InGaZnO4 [P2/m], Li on Zn's site next to Zn on Ga's site, Ga and Zn ordered in rows, charge -1, spin 1/2, about C1 symmetry, nucleus: O with 1 Li at 1.95 Å and 2 Zn at 1.97 to 2.01 Å, with the most spin by r2SCAN on HSE06 geometries -> ¹⁷O quadrupolar coupling constant CQ -13.6 MHz, Voronoi spin population of the atom 0.807 electrons
clean copper (100) surface, ordered monolayer of the alkyne C12H5F17 (R-C≡CH → RCC* + ½ H2, R = 1H,1H,2H,2H-perfluorodecyl), 3.16 molecules per nm², 1 per cell by optB88-vdW on rev-vdW-DF2 geometries (remark: not checked against measurements; noisy by about 0.05 eV) -> work function of the bare surface 4.85 eV
monoclinic ZrO2 [P21/c], N on O's site next to Ta on Zr's site, charge +1, spin 1/2, on the O site with 3 Zr at a mean 2.09 Å, about C1 symmetry, nucleus: Zr with 6 O at 2.06 to 2.25 Å and 1 N at 2.18 Å, 2.18 Å from the atom with the most spin by r2SCAN on HSE06 geometries (remark: hardly checked against measurements for such a metal; this charge is never the stable one; the isotropic part lacks core polarization; in a test radical the isotropic part was over 25% off the all-electron value) -> ⁹¹Zr anisotropic hyperfine coupling constant b (A∥ = a + 2b) -1.30 MHz
[Cd(C2HO4)(H2O)5]+ in water, octahedral, singlet, ligand bound by 1 carboxyl O, protonated at carboxyl O; ligand, in any protonation state: oxalate by B3LYP-D4/C-PCM with no outer waters -> harmonic frequency of the highest-energy normal mode 3825 cm⁻¹
tetragonal Nb4N3 [#139], oxygen at an interstitial site (O_i), another low site, O next to 6 Nb, 2.07 Å from the nearest ideal Nb site by r2SCAN meta-GGA -> shortest O-Nb interatomic distance 2.31 angstrom
clean platinum (111) surface, ordered monolayer of the carboxylic acid C13H26O2 (R-COOH → RCOO* + ½ H2, R = dodecyl), 4.28 molecules per nm², 2 per cell by optB88-vdW on rev-vdW-DF2 geometries (remark: not checked against measurements; noisy by about 0.05 eV) -> work function of the bare surface 6.00 eV
OH-terminated α-cristobalite SiO2(101) bearing 4.9 single Si–OH groups per square nanometer, Y atom (in C10H10Y; bonded to 10 C, and to 2 O of the surface) of the adsorbed product of the step O-H* + YCp3 → O-Y(C5H5)2* + CpH, coverage 0.61 per nm² by r2SCAN ΔSCF on r2SCAN+rVV10 geometries (remark: its lab check passed, but had no case like this; its calibration, in a metal, may not carry over; the product may have lower forms; less sure for a transition metal in a compound) -> Y 3d5/2 BE (vs. E_vac of the adsorbate-free surface, one-point calibration to experiment) 162.35 eV
fluorinated bixbyite In2O3(111), F areal density 3.4 × 10¹⁴ cm⁻², top In atom (originally bonded to 3 O and 3 F) carrying 1 OiPr (the surface has 1 F fewer), 1.78 nm² cell by r2SCAN+rVV10 -> Bader charge on In 2.00 e, net Bader charge of all ligands -0.61 e, displacement of the In atom away from the surface 0.02 angstrom, shortest surface bond of the In atom 2.11 angstrom, residual coordination number of the In atom to the surface 5
solid Ni(C11H25NPS)2 (C11H25NPS has SMILES CC(C)N=P([S-])(C(C)(C)C)C(C)(C)C), molecular crystal, space group P21/c, 4 formula units per primitive cell by r2SCAN+rVV10//rev-vdW-DF2 (remark: the same calculation in rev-vdW-DF2 missed its lab check on differences between like compounds) -> electronic sublimation energy (no vibrational corrections) 152.2 kJ mol⁻¹, estimated sublimation enthalpy ΔH_sub at 298 K (static ΔE_sub − 2RT) 147.2 kJ mol⁻¹
diamond-cubic Ge, substitutional tungsten impurity (W_Ge), net spin 2 μB at charge 0 and 1 μB at charge -1 by HSE06 hybrid DFT (remark: the spin is unsure) -> total mass-weighted distortion ΔQ (0/-1) 1.14 amu^½ Å, largest atomic displacement between the 0 and -1 charge states 0.05 angstrom
clean silver (111) surface, ordered monolayer of the carboxylic acid C12H24O2 (R-COOH → RCOO* + ½ H2, R = undecyl) by optB88-vdW on rev-vdW-DF2 geometries (remark: not checked against measurements; a small difference, which magnifies errors) -> reaction energy per additional molecule as coverage goes from 3.97 to 4.63 nm⁻² (negative if favourable) -1.5 eV, reaction energy per additional molecule as coverage goes from 4.63 to 5.56 nm⁻² (negative if favourable) -2.1 eV
alpha-Al2O3(0001) bearing 5.1 terminal OH/nm² and 5.1 bridging OH/nm², etch step *Al + *OH + HCl(g) + H2O(g) → *Al-Cl + H2O(g) + H2O(g) (HCl turning OH into H2O, with H2O as the proton's relay), 1.37 nm² cell by r2SCAN+rVV10 (remark: the saddle covers only a later part of the step) -> transition-state shift in the cell's outward dipole moment, referenced to the surface before the step 0.10 e Å